DFT results

When Zn3PbTe4 (P63mc) is calculated with MACE-MPA-0 (machine-learned potential), the lowest q = 0 optical phonon frequency ν_opt (minus sign if imaginary) is 13.51 cm-1.

We ran rigid-ion Morse (force field) on MgZnO2 (Pmn21) (-3% uniaxial strain along [010], other dimensions held) and found that its lowest q = 0 optical phonon frequency ν_opt (minus sign if imaginary) is 112.9 cm-1.

We ran PBEsol on GeSiO4 (P21212) and found that its lowest q = 0 optical phonon frequency ν_opt (minus sign if imaginary) is 234.0 cm-1, its mean electronic dielectric constant ε∞ is 3.969 and its n∞ (orientational average) is 1.992.

When TaVN2 (Pmm2) (-3% uniaxial strain along [100]) is calculated with PBE, the lowest q = 0 optical phonon frequency ν_opt (minus sign if imaginary) is 234.4 cm-1.

When In3PAsSb (Cm) is calculated with MACE-MPA-0 (machine-learned potential), the lowest q = 0 optical phonon frequency ν_opt (minus sign if imaginary) is 39.18 cm-1.

When WMoS2Te2 (P-6m2) (+0.8% biaxial strain in the (0001) plane) is calculated with r²SCAN+rVV10, the lowest q = 0 optical phonon frequency ν_opt (minus sign if imaginary) is 27.91 cm-1.

When TaNbMo4 (F-43m) is calculated with SevenNet-0 (machine-learned potential), the lowest q = 0 optical phonon frequency ν_opt (minus sign if imaginary) is 52.06 cm-1.

We ran LDA on hexagonal Ge2Sb2Te5 (P-3m1) (-0.8% biaxial strain in the (0001) plane) and found that its lowest q = 0 optical phonon frequency ν_opt (minus sign if imaginary) is 14.14 cm-1.

When Ti2VWMn4 (R-3m) is calculated with PET-OMat-S (machine-learned potential), the lowest q = 0 optical phonon frequency ν_opt (minus sign if imaginary) is 159.3 cm-1.

We ran PBE on KNi2PBr (I4mm) and found that its lowest q = 0 optical phonon frequency ν_opt (minus sign if imaginary) is -36.07 cm-1.

We ran PET-MAD-S 1.6 (machine-learned potential) on half-Heusler MgAuSn (at 6 GPa) and found that its lowest q = 0 optical phonon frequency ν_opt (minus sign if imaginary) is 153.1 cm-1.

When CrSeO6 (P4mm) is calculated with PET-OMat-S (machine-learned potential), the lowest q = 0 optical phonon frequency ν_opt (minus sign if imaginary) is -162.9 cm-1.

We ran MEAM (force field) on MgLi2 (Fd-3m) (+2% biaxial strain in the (001) plane) and found that its lowest q = 0 optical phonon frequency ν_opt (minus sign if imaginary) is -50.61 cm-1.

We ran Stillinger-Weber (force field) on Cd2SSe (R3m) (+1% biaxial strain in the (0001) plane) and found that its lowest q = 0 optical phonon frequency ν_opt (minus sign if imaginary) is 84.37 cm-1.

When akimotoite (MgSiO3) (R-3) is calculated with PBEsol, the lowest q = 0 optical phonon frequency ν_opt (minus sign if imaginary) is 282.5 cm-1.

When VMo3N2 (C2/m) is calculated with PET-OMat-S (machine-learned potential), the lowest q = 0 optical phonon frequency ν_opt (minus sign if imaginary) is 95.87 cm-1.

When wurtzite GaSb is calculated with PBE+D3 (remark: doubtful: the pseudopotential, basis or grid may have caused an error), the lowest q = 0 optical phonon frequency ν_opt (minus sign if imaginary) is 78.55 cm-1.

When WC-type ZrS (P-6m2) is calculated with MACE-MPA-0 (machine-learned potential), the lowest q = 0 optical phonon frequency ν_opt (minus sign if imaginary) is 282.1 cm-1.

We ran PBEsol+D3 on Mg2HgSeTe2 (I-4m2) and found that its lowest q = 0 optical phonon frequency ν_opt (minus sign if imaginary) is 18.27 cm-1.

We ran PET-MAD-S 1.6 (machine-learned potential) on Ga4Al2N3Sb3 (Cm) and found that its lowest q = 0 optical phonon frequency ν_opt (minus sign if imaginary) is -51.13 cm-1.

We ran GFN1-xTB (tight binding) on InN (F-43m) (-2% uniaxial strain along [111]) and found that its lowest q = 0 optical phonon frequency ν_opt (minus sign if imaginary) is 427.2 cm-1.

We ran PBE on 4H-Ge (P63/mmc) and found that its lowest q = 0 optical phonon frequency ν_opt (minus sign if imaginary) is 47.66 cm-1.

We ran PBEsol on Al2NP (P3m1) (+1.2% biaxial strain in the (10-10) plane) and found that its lowest q = 0 optical phonon frequency ν_opt (minus sign if imaginary) is 142.9 cm-1.

When hexagonal close-packed Y is calculated with BLYP, the lowest q = 0 optical phonon frequency ν_opt (minus sign if imaginary) is 83.57 cm-1.

When Zn2TeSe (P-4m2) is calculated with PBE, the lowest q = 0 optical phonon frequency ν_opt (minus sign if imaginary) is 59.54 cm-1.

When TaW2 (Fmmm) (-2.4% biaxial strain in the (001) plane) is calculated with PBE, the lowest q = 0 optical phonon frequency ν_opt (minus sign if imaginary) is 108.9 cm-1.

We ran PBE on ZrS2 (Fm-3m) and found that its lowest q = 0 optical phonon frequency ν_opt (minus sign if imaginary) is 137.4 cm-1.

We ran PBEsol on wurtzite GaP (P63mc) (+1.5% biaxial strain in the (11-20) plane) and found that its lowest q = 0 optical phonon frequency ν_opt (minus sign if imaginary) is 76.78 cm-1.

We ran rigid-ion Morse (force field) on SnGeO4 (Cmmm) (+1.5% biaxial strain in the (010) plane) and found that its lowest q = 0 optical phonon frequency ν_opt (minus sign if imaginary) is 151.7 cm-1.

We ran r²SCAN on In4Sb3P (P-43m) (+1.5% uniaxial strain along [110]) and found that its lowest q = 0 optical phonon frequency ν_opt (minus sign if imaginary) is 45.07 cm-1.

When CdHg2SeTe2 (P3m1) (+5.4% shear strain between [1-100] and [11-20]) is calculated with PET-OMAD-S+D3(BJ) (machine-learned potential), the lowest q = 0 optical phonon frequency ν_opt (minus sign if imaginary) is 13.14 cm-1.

We ran r²SCAN on rock-salt TiN (+1.5% uniaxial strain along [111]) and found that its lowest q = 0 optical phonon frequency ν_opt (minus sign if imaginary) is 508.4 cm-1.